DFT results

When Mg4SSe2Te [Pmm2] is calculated with r2SCAN, the enthalpy of formation is -1.39 eV/atom. We ran optB86b-vdW on Al4CuPdLa2 [Amm2] (remark: doubtful: it includes the strain energy of another functional's geometry) and found that its enthalpy of formation is -0.58 eV/atom. We ran PET-OMAD-S (machine-learned potential) on Zn5SSe4 [R3m] and found that its enthalpy of formation is -0.70 eV/atom. We ran rev-vdW-DF2 on AlAu2Ti [P63/mmc] (remark: doubtful: it includes the strain energy of another functional's geometry) and found that its enthalpy of formation is -0.40 eV/atom. We ran HSE06 on HfMg2O4 [C2/m] and found that its enthalpy of formation is -3.17 eV/atom. We ran HSE06 on Ag2BaP4 [Fddd] and found that its enthalpy of formation is -0.34 eV/atom. When stannite-type HgCu2SiTe4 is calculated with LDA, the enthalpy of formation is -0.05 eV/atom. When ZnCd2SeTe2 [Cmc21] is calculated with PET-MAD-S 1.6 (machine-learned potential), the enthalpy of formation is -0.65 eV/atom. When GaInNb4Hf4 [Cmmm] is calculated with PBEsol, the enthalpy of formation is -0.17 eV/atom. When Cu3Sr2O5 [Cmmm] is calculated with SevenNet-0 (machine-learned potential), the enthalpy of formation is -1.52 eV/atom. When La6N2O2SeS3 [Cm] is calculated with r²SCAN+D3(BJ)-ATM (remark: doubtful: it includes the strain energy of another functional's geometry), the enthalpy of formation is -2.68 eV/atom. When Cd2Si2PSb2As [C2] is calculated with HSE06, the enthalpy of formation is -0.08 eV/atom. We ran PBEsol on Mo2HfTi2 [R-3m] and found that its enthalpy of formation is -0.10 eV/atom. When SnAgPd2 [P4/mmm] is calculated with WC (remark: doubtful: it includes the strain energy of another functional's geometry), the enthalpy of formation is -0.32 eV/atom. We ran AM05 on Ti3ZrSe8 [Cm] (remark: doubtful: it includes the strain energy of another functional's geometry) and found that its enthalpy of formation is -1.06 eV/atom. When In2Ag2SeS3 [C2] is calculated with LDA (remark: doubtful: it includes the strain energy of another functional's geometry), the enthalpy of formation is -0.43 eV/atom. When Ge3H12GaN [R3m] is calculated with vdW-DF-cx (remark: doubtful: it includes the strain energy of another functional's geometry), the enthalpy of formation is 0.11 eV/atom. When Au2Sn [P4/nmm] is calculated with r2SCAN, the enthalpy of formation is -0.07 eV/atom. When WZrS2Te2 [P3m1] is calculated with rVV10, the enthalpy of formation is -0.69 eV/atom. When CdZn2Fe9 [Cmmm] is calculated with r2SCAN (remark: doubtful: it includes the strain energy of another functional's geometry), the enthalpy of formation is 0.30 eV/atom. When LiGeN [P63mc] is calculated with RPA@r²SCAN, the enthalpy of formation is -0.35 eV/atom. We ran PET-OMat-S (machine-learned potential) on LuSc3In2N6 [P3m1] and found that its enthalpy of formation is -1.21 eV/atom. When Al4SeS3Cl4 [P3m1] is calculated with rVV10, the enthalpy of formation is -1.41 eV/atom. We ran PET-OMat-S (machine-learned potential) on ErSr3Mg8 [P-4m2] and found that its enthalpy of formation is -0.06 eV/atom.